Calculated properties

Bi1 Li2 Pu1 S4 (P2/m) | r2SCAN shifted to the HSE06 gap | n∞: 2.58 | clamped-ion dielectric permittivity ε(∞): 6.66 | 589 nm refractive index: 2.75 | birefringence Δn at long wavelengths: 0.164 | birefringence at 589 nm: 0.209 | lowest photon energy with direct absorption coefficient α_dir ≥ 1 μm⁻¹: 2.57 eV
Mn2 O7 Ta2 (C2/m) | r2SCAN+U | magnetic moment per atom: 0.0 μ_B/atom
FrLiSO3·2H2O (Cm) | r2SCAN | main component Vzz of the EFG tensor at Fr: 20.4 ×10²¹ V/m² | EFG asymmetry parameter η at the Fr site: 0.12 | main component Vzz of the EFG tensor at Li: 0.075 ×10²¹ V/m² | EFG asymmetry parameter η at the Li site: 0.35 | size of the Li NMR quadrupolar coupling CQ: 0.073 MHz | highest Li NQR frequency: 0.037 MHz
Ag1 Nb2 O6 (P2_1/c) | r2SCAN | first-neighbor distance r(Nb–O): 1.86 Å | first-neighbor distance r(Ag–O): 2.16 Å
At2 Pb3 Se2 (C2/m) | r2SCAN shifted to the HSE06 gap + SOC | refractive index at 589 nm at 44° to the c axis: 4.13 | refractive index along the b axis at 589 nm: 4.40 | refractive index for 589 nm light polarised at an angle of 35° to the a-axis: 4.68
LaPtGa3 (I-4m2) | r2SCAN | bare Drude plasma energy: 4.94 eV | smallest eigenvalue of the unscreened plasma frequency tensor: 4.89 eV | lowest bulk plasmon energy: 13.79 eV | opaque-surface solar absorptance α_sol: 42 % | daylight transmittance of a 10 nm film: 22 % | spectral width of the indefinite-permittivity range: 0.00 eV
Br6 Cd1 In2 Pb1 (P4mm) | r2SCAN+rVV10 shifted to the HSE06 gap | lowest photon energy with direct absorption coefficient α_dir ≥ 1 μm⁻¹: 3.43 eV | calculated absorption onset relative to the band gap: 0.43 eV | lowest photon energy with direct absorption coefficient α_dir ≥ 10 μm⁻¹: 3.65 eV | direct optical absorption coefficient α at λ = 589 nm: 0.00 per μm | theoretical maximum power conversion efficiency of a 0.5 μm thick solar cell from direct absorption: 1.3 %
AlSbSe3 (Cmc21) | r2SCAN+rVV10 shifted to the HSE06 gap | n∞: 2.99 | clamped-ion dielectric permittivity ε(∞): 8.93 | 589 nm refractive index: 3.53 | birefringence Δn at long wavelengths: 0.161 | birefringence at 589 nm: 0.291 | lowest photon energy with direct absorption coefficient α_dir ≥ 1 μm⁻¹: 2.20 eV
Ag4 Ca1 Ge2 (Cmmm) | r2SCAN | nearest-neighbour spacing d(Ge–Ge): 2.41 Å | first-neighbor distance r(Ag–Ge): 2.62 Å | first-neighbor distance r(Ca–Ge): 3.28 Å
I6 Sn2 Sr1 (C2/m) | r2SCAN+rVV10 | G-modulus: 6.6 GPa | Young's modulus (Y): 17.0 GPa | Poisson's coefficient ν: 0.30 | density ρ: 4.72 g/cc | bulk modulus (K): 13.7 GPa | universal elastic anisotropy index: 0.26
Ga2 Mg1 Pd3 (P-3m1) | r2SCAN | ΔHf: -0.7 eV per atom
Al7 Rh1 (Fm-3m) | r2SCAN | main component Vzz of the EFG tensor at Rh: 0.00 ×10²¹ V/m²
S1 Se1 (C2) | r2SCAN+rVV10 shifted to the HSE06 gap | calculated absorption onset relative to the band gap: 0.27 eV | lowest photon energy with direct absorption coefficient α_dir ≥ 10 μm⁻¹: 2.50 eV | direct optical absorption coefficient α at λ = 589 nm: 0.00 per μm | theoretical maximum power conversion efficiency of a 0.5 μm thick solar cell from direct absorption: 11.4 %
At1 C2 La1 O6 (C2/c) | r2SCAN + SOC | spin-orbit-induced spin splitting in the valence band: 0.00 meV | k-linear spin-splitting coefficient of the valence band: 0.00 eV Å | CB spin splitting: 0.00 meV | conduction band spin splitting parameter αc: 0.00 eV Å
Ta2 V1 W1 (Fm-3m) | r2SCAN | ε2^inter(0.5 eV): 66 | ε2^inter(0.75 eV): 45 | ε2^inter(1 eV): 64 | ε2^inter(1.25 eV): 41 | ε2^inter(1.5 eV): 23 | ε2^inter(2 eV): 17
Cl3 Eu1 (P2_1/m) | r2SCAN+rVV10 | first-neighbor distance r(Eu–Cl): 2.86 Å